r2SCAN+rVV10//rev-vdW-DF2 run on reaction Ru(chd)(CO)3* + O* → Ru(cyclo[CH2CHCHCHCHCH])(CO)3* + OH* on Ru(10-11), chd: 1,3-cyclohexadiene (remark: the same calculation in rev-vdW-DF2 missed its lab check; a lower path, on which other bonds change too, may exist) finished: energy barrier measured from the isolated adsorbed reactants = 1.58 eV